Simulation summary

- ferroelectric orthorhombic (Pca2_1) Hf₀.₅Zr₀.₅O₂(001) sandwiched between short-circuited Rh(001) electrodes, 8 cation planes thick, ordered alloy, fcc Rh strained to fit the film, abrupt single-domain model, polarization counted from cubic fluorite: RPBE on r2SCAN+rVV10 geometries (remark: the same calculation in HSE06 missed its lab check; the electrode is strained by up to 6.2%; an electrode reconstructed) electron barrier (interface that the polarization points away from) 1.92 eV, electron barrier (interface that the polarization points toward) 2.57 eV, hole barrier (interface that the polarization points away from) 2.23 eV, hole barrier (interface that the polarization points toward) 1.58 eV
- wurtzite-type Al₀.₆₇Sc₀.₃₃N(0001) capacitor with Ti-terminated TiN(111) electrodes at zero bias, 8 cation planes thick, ordered alloy with zigzag chains of the rarer cation, rock-salt TiN strained to fit the film, abrupt single-domain model, with Ru in place of the metal of the electrode's first plane at its top interface, polarized away from the top interface: TASK on r2SCAN+rVV10 geometries (remark: the same calculation in HSE06 missed its lab check; the electrode is strained by up to 5.6%; an electrode reconstructed) electron barrier (interface that the polarization points away from) 2.11 eV, electron barrier (interface that the polarization points toward) 2.04 eV, hole barrier (interface that the polarization points away from) 1.86 eV, hole barrier (interface that the polarization points toward) 1.92 eV